DFT results

bond-breaking step that turns adsorbed CH3NCH2 into adsorbed CH3NCH plus hydrogen adatom on Al/Ir-terminated IrAl(110) by RPBE//rev-vdW-DF2 (remark: the saddle has no imaginary mode on a rigid slab) → activation barrier from the adsorbed reactant 0.51 eV, energy of the transition state relative to the gas-phase reactant -0.14 eV
on Co(0001), the step SiHOC(CH3)(CHC(CH3)(O))(a) → acac(a) + SiH(a), acac: acetylacetonate by optB88-vdW//rev-vdW-DF2 (remark: the same calculation in rev-vdW-DF2 missed its lab check) → activation barrier from the adsorbed reactant 0.67 eV
model SiOCH: methylated a-SiO2, 2.8 Si-CH3 nm⁻², 1.4 OH nm⁻², tricarbonyl(trimethylenemethane)ruthenium adsorbed on a full inhibitor layer of 1,3-dimethylimidazol-2-ylidene (bound by IMe + H* → C5H9N2*; 0.7 per nm²), lateral cell area 1.45 nm², under 10 Pa of gas by transition-state theory on HSE06-D3(BJ)//r2SCAN+rVV10 (remark: not checked against measurements; one patch of a glass that a learned potential made; the slab may have a lower form; with estimated vibrations) → log10 of the equilibrium fractional coverage by the intact molecule, ignoring reactions (250 °C) -8.9
octahedral-to-trigonal-bipyramidal coordination change from singlet [ZnI(H2O)5]⁺ to singlet [ZnI(H2O)4]⁺ in water, stoichiometry completed with H₂O(l) by LC-ωPBE-D3(BJ)/SMD//B3LYP-D4 with no outer waters (remark: not checked against measurements) → standard Gibbs energy change at 25 °C -6.9 kJ/mol
2H-WS2 (P63/mmc), Li on W's site by r2SCAN+rVV10 (remark: the spin is unsure) → unpaired electrons (charge 0) 1, local moment on the Li atom (charge 0, in its PAW sphere) 0.00 μB
gas-phase reaction of Ni(PF3)3 with Si2H6 giving the oxidative-addition product Ni(SiH3)2(PF3)3 by PBE0-D3(BJ)//ωB97X-D3(BJ) (remark: the same calculation in ωB97M-V missed its lab check on transition metals' reaction enthalpies) → reaction enthalpy at 298 K -77.2 kJ/mol
thermal ALD of molybdenum on Mo(110) with MoCl5 as the precursor, followed by O2 and then H2, doses: 10 Pa for 2 s then 100 Pa for 10 s then 100 Pa for 10 s, with 5 s purges by a mean-field microkinetic model on r2SCAN+rVV10//rev-vdW-DF2 (worse than guessing on published processes) (remark: this model missed its lab check; saturation is unsure, as dense layers rebuild the surface; no growth of Mo, with solid MoO2 favoured; that may be false, as this functional puts deposition too far uphill) → net Mo growth per cycle (100 °C) 0.00 atoms/nm², net Mo growth per cycle (200 °C) 0.00 atoms/nm², net Mo growth per cycle (300 °C) 0.00 atoms/nm², net Mo growth per cycle (400 °C) 0.00 atoms/nm²
monoclinic HfO2 (P21/c), Nb on Hf's site, charge -1, spin 1, about C1 symmetry, nucleus: O with 3 Hf at 2.11 to 2.21 Å and 1 Nb at 2.26 Å, 2.26 Å from the atom with the most spin by HSE → net p spin on the atom (in its PAW sphere) 0.005 electrons
OH-terminated amorphous Ta2O5 (4.7 OH nm⁻²), reaction O-H* + Ru(tmm)(CO)3 → O-Ru(CO)3(tmm·H)* (Ru(tmm)(CO)3 = tricarbonyl(trimethylenemethane)ruthenium) at a full inhibitor layer of trimethoxy(propyl)silane (bound by Si(nPr)(OMe)3 + H* → SiC5H13O2* + CH4O; 1.6 per nm²), A = 1.27 nm² per cell by rev-vdW-DF2//r2SCAN+rVV10 (remark: not checked against measurements; one patch of a glass that a learned potential made; the slab has a lower form) → reaction energy (from the separated reactants to the adsorbed products) -0.39 eV
(40-41) twin boundary of TaN with the WC structure by PBEsol + Landauer transport (remark: the same calculation in r2SCAN missed its lab check on pure metals' clean boundaries; a lower structure may exist; sensitive to the cell, as the crystal has few channels) → specific resistance 65.1 fΩ m², mean electron reflection probability 74.5 %, Landauer conductance per area 0.01144 ×10¹⁵ S/m²
alpha-aluminium oxide, Al-site vacancy (V_Al), charge 0, spin 3/2, about C3 symmetry, nucleus: Al with 6 O at 1.84 to 1.99 Å, 1.87 Å from the atom with the most spin, mean of 3 alike by PBEsol on HSE06 geometries (remark: the ground state is unsure; the isotropic part lacks core polarization) → isotropic ²⁷Al hyperfine coupling a -5.61 MHz, axial ²⁷Al hyperfine coupling b (A∥ = a + 2b) 0.32 MHz
Al2O3 layer on the (0001) surface of Al0.25Ga0.75N, O atom (bonded to 3 Al at 1.76 to 1.86 Å; 2.5 Å from the defect's centre; 2.9 Å into the amorphous Al2O3 from the interface at the N face (000-1) of Al0.25Ga0.75N) at an O vacancy (charge +2; 1.1 Å into the amorphous Al2O3 from the interface at the N face (000-1) of Al0.25Ga0.75N) in a stack by r2SCAN ΔSCF on HSE06 geometries (remark: atoms' shifts narrowly missed their lab check; one small model of the interface; the glass has partly ordered; includes a wider rearrangement of the stack) → core-level O 1s binding-energy shift (relative to the same atom without the defect) 0.90 eV
Hf-N bond-breaking reaction in wet etching of an oxidized hafnium nitride surface (modeled as the cluster Hf(OH)3-NHHf(OH)3) by aqueous H3PO4, 1 M etchant, 3 extra explicit solvent waters, competing path to the lowest found, bond from metal to incoming group forms first by ωB97M-V/C-PCM//B3LYP-D4 (remark: this method missed its lab check; rough, as a constrained structure stands in for a saddle; the metal has fewer neighbors than in many solids, so may react far more easily than its film; the metal may hold too few waters; ωB97M-V's barriers on metals are below measured ones; forms with a further bridge, which can be much lower, were left out) → Gibbs energy barrier at 25 °C (largest rise from the reactants or any minimum reached first) 71.9 kJ/mol
WO2F2 adsorbed on Si-terminated tetragonal WSi2(112) by optB88-vdW//rev-vdW-DF2 (remark: the same calculation in rev-vdW-DF2 missed its lab check) → adsorption energy (negative if bound) -3.05 eV, formation energy (against W(s), HF(g), H2O(g) and H2(g)) -4.21 eV
cubic gallium antimonide (F-43m), C substituting for Sb at the (110) antiphase boundary, -1 charge state, referenced to the corresponding site in the bulk by HSE06 on r2SCAN geometries (VASP) (remark: not checked against measurements) → site energy (1.2 Å from the fault's middle, beside 3 Ga and 1 Sb) 0.194 eV, site energy (3.2 Å from the fault's middle, beside 4 Ga) -0.011 eV
free pair of neutral strontium and lead atoms, pair potential normalized to the Coulomb repulsion of the bare nuclei, lowest electronic state obtained by scalar-relativistic r2SCAN (remark: not checked against measurements; lacks spin-orbit coupling, which matters here) → screening function (1.1 Å apart) 0.00459, screening function (1.2 Å apart) 0.00337, screening function (1.3 Å apart) 0.00250, screening function (1.4 Å apart) 0.00187, screening function (1.5 Å apart) 0.00139, screening function (1.6 Å apart) 0.00104
CH3CHOH* → CH2CHOH* + H* on Ru(0001) by optB88-vdW//rev-vdW-DF2 (remark: the same calculation in rev-vdW-DF2 missed its lab check) → activation barrier from the adsorbed reactant 0.54 eV
GaAs (F-43m), C on Ga's site at the antiphase boundary on (110), after sliding sideways from the ideal structure, charge +1 by r2SCAN (VASP) (remark: not checked against measurements; the reference site may not be converged) → segregation energy (on the site nearest the fault plane, negative if bound) -0.837 eV
disordered RuO2 adlayer on Ru(0001) with surface OH coverage of 3.8 per nm² (model of native RuOx on Ru), tricarbonyl(trimethylenemethane)ruthenium adsorbed on a full inhibitor layer of butanethiol (bound by BuSH + OH* → C4H9S* + H2O; 3.8 per nm²), A = 1.57 nm² per cell by transition-state theory on rev-vdW-DF2//r2SCAN+rVV10 (remark: not checked against measurements; its electronic state is in doubt; one patch of a glass that a learned potential made; with estimated vibrations) → log10 of the rate constant of molecular desorption in s⁻¹ (150 °C) 12.5
4H-SiC (P63mc), interstitial C next to interstitial H, 4H polytype, charge 0, spin 1/2, about Cs symmetry, nucleus: C with 4 Si at 1.88 to 1.91 Å, 3.01 Å from the atom with the most spin, mean of 2 alike by r2SCAN on HSE06 geometries → net spin on the atom (in its Voronoi cell) 0.017 electrons
zinc-blende boron nitride, substitutional P impurity at the N site (P_N), neutral defects, 1 × 10²⁰ cm⁻³, 300 K, RTA by HSE06 (partly with r2SCAN force constants) + T-matrix and Boltzmann transport (remark: the same calculation in r2SCAN missed its lab check) → phonon frequency (below which 50% of the heat is carried) 7.5 THz, phonon mean free path (below which 50% of the heat is carried) 480 nm
adsorbed CH2CCH2 on the Mo–Si-terminated t-MoSi2(110) surface (t = tetragonal) by r2SCAN+rVV10//rev-vdW-DF2 (remark: the same calculation in rev-vdW-DF2 missed its lab check) → adsorption energy (negative if bound) -2.63 eV, formation energy (against CH4(g) and H2(g)) 2.57 eV
aqueous species MnO3(OH)⁻, tetrahedral, doublet by ωB97M-V/SMD//B3LYP-D4 with 12 explicit outer waters (remark: a relaxation didn't converge) → mean total intrinsic atomic orbital charge on the outer waters -0.14 e
free-standing 2H-WSe2 monolayer with an adsorbed Cr atom by rev-vdW-DF2 (remark: such values missed their lab check) → transition level above valence band (+1/0) 0.67 eV, transition level below conduction band (+1/0) 0.93 eV, transition level relative to the vacuum level (+1/0) -4.65 eV
tetragonal (P42/nmc) HfO2 co-doped with 6.25 at.% Y and 6.25 at.% Ta (cation basis), epitaxially strained to the (001) plane of the polar phase at 0% biaxial strain, in its own lowest-energy orientation, single Hf28Y2Ta2O64 SQS by HSE06 on r2SCAN+rVV10 geometries (remark: not checked against measurements; the tetragonal cell is distorted, and is tetragonal only on average) → calculated band gap (counting any defect levels) 5.5 eV
dissociative electron attachment to gas-phase H2O2 yielding H⁻ and HO2, parent molecule: hydrogen peroxide by r2SCAN-D4//ωB97X-D3(BJ) (remark: not checked against measurements) → thermochemical threshold energy at 0 K 2.73 eV
Ni(CO)2* → Ni(CO)* + CO* on Si-terminated NiSi2(111) by rev-vdW-DF2 (remark: this method puts whole depositions too far uphill) → reaction energy (each species adsorbed separately) 0.45 eV
free pair of neutral titanium and zirconium atoms, lowest state found, referenced to the free atoms by scalar-relativistic ωB97M-V (remark: not checked against measurements) → interaction energy (2 Å apart) -0.909 eV
gas-phase dissociative electron attachment e⁻ + MoEtCl4 → MoEtCl3 + Cl⁻ by PBE0-D3(BJ)//ωB97X-D3(BJ) (remark: not checked against measurements) → thermochemical threshold energy at 0 K -1.36 eV
ScF3(100) at its sixfold site, top Sc atom (originally bonded to 6 F), 1.62 nm² cell by r2SCAN+rVV10 → Bader charge of the Sc atom 2.25 e, length of the Sc atom's shortest bond to the surface 2.07 Å
bare Mo(110) versus methylated amorphous SiO2 (a model of SiOCH), with 2.8 Si-CH3 and 1.4 OH per nm², initial uptake of bis(ethylcyclopentadienyl)ruthenium after the inhibitor acetylacetone (enol) (100 Pa; a full layer wherever it stays), at 10 Pa precursor by transition-state theory on optB88-vdW//r2SCAN+rVV10 (no better than guessing on published processes) (remark: r2SCAN+rVV10 missed its lab check on sticking probabilities; first steps on ideal surfaces, not a film's selectivity; one patch of a glass that a learned potential made; the slab may have a lower form; this approach missed its lab check on selectivity; uptake on Mo(110) may be too high; uptake on SiOCH may be too high) → log10 of the uptake rate on Mo(110) over that on SiOCH (250 °C) -6.8, log10 of the uptake rate on Mo(110) over that on SiOCH (350 °C) -6.6
Al2O3 on InGaZnO4 (both amorphous), Sn on Ga's site with added H (charge +2; 0.5 Å into the amorphous InGaZnO4 from the interface; nearest its centre are O at 0.9 Å, H at 1.2 Å and Sn at 1.3 Å) in a stack by PBEsol on HSE06 geometries (remark: atoms' shifts narrowly missed their lab check; one small model of the interface; includes a wider rearrangement of the stack; atoms move off their sites) → initial-state O 1s binding-energy shift caused by the defect (one atom 2.8 Å from the defect's centre, the higher in value of 2 sorts there) 0.02 eV, initial-state O 1s binding-energy shift caused by the defect (one atom 2.9 Å from the defect's centre) 0.06 eV, initial-state O 1s binding-energy shift caused by the defect (one atom 3.0 Å from the defect's centre) 0.41 eV, initial-state Al 2p binding-energy shift caused by the defect (one atom 3.4 Å from the defect's centre, the lower in value of 2 sorts there) -0.19 eV, initial-state Al 2p binding-energy shift caused by the defect (one atom 3.4 Å from the defect's centre, the higher in value of 2 sorts there) 0.20 eV, initial-state O 1s binding-energy shift caused by the defect (one atom 3.4 Å from the defect's centre) 0.08 eV